Ba2Ag4BiAs3 (P-4m2), neutral Ag-on-As antisite (4-fold site), 30-atom cell, from the pure elements by PBEsol (remark: doubtful) -> E_form 0.25 eV
Hf2NiSi3 (Fmmm) by optPBE-vdW -> mean atomic volume 15.8 Å3/atom
Ga3IrSc3 (C2/m), substitutional Hg on the Ga site (next to 1 Ga and 3 Ir), 1 out of 18 by PBEsol (remark: doubtful: it relaxed to a cell whose proportions differ from the given one's by over 8%) -> ΔE_sub 1.04 eV
Sn3Sb2As (100) surface (I4/mmm), 8.5 Å slab by r²SCAN -> density of states N(E) averaged over approximately EF ± 0.2 eV 0.470 states/eV per atom
Ga4Mg7 (P-6m2), substitutional Si on the Ga site (11-fold site), 1 out of 12 by PBEsol -> ΔE_sub 0.16 eV
Ga2MnSbO8 (Cmmm), substitutional In on the Ga site, 1 out of 4 by AM05+U -> density of states N(E) averaged over approximately EF ± 0.4 eV 0.427 states/eV per atom, spin polarization ratio near the Fermi energy 49.67 %, net spin magnetic moment per cell 4.304 μ_B, max. atomic spin moment ms 2.991 μ_B
PtRh2Mn3 (10-10) surface (P-3m1), 7.4 Å slab by r²SCAN -> density of states N(E) averaged over approximately EF ± 0.2 eV 0.563 states/eV per atom, spin polarization ratio near the Fermi energy 42.98 %, max. atomic spin moment ms 4.335 μ_B
Sn2RhLa (100) surface (Cmcm), 4.5 Å slab by HSE06 -> density of states N(E) averaged over approximately EF ± 0.2 eV 0.424 states/eV per atom
PdGeBi (C2/m), (100) surface, 8.8 Å film by optPBE-vdW -> WF 4.43 eV
Al2Nb4CN (P-3m1) by LDA (remark: doubtful: it includes the strain energy of another functional's geometry) -> formation energy per atom -0.75 eV atom⁻¹
Pt2IrRuLa8 (P2/m), neutral native Ru interstitial, supercell size: 24 atoms, reference: pure elements by r²SCAN+SOC (remark: doubtful: it includes the strain energy of another functional's geometry) -> E_form -0.32 eV
In2Ni6C (P4/mmm), neutral Ni vacancy (12-fold site), supercell size: 36 atoms, reference: pure elements by LDA (remark: doubtful: it includes the strain energy of another functional's geometry) -> E_form 0.90 eV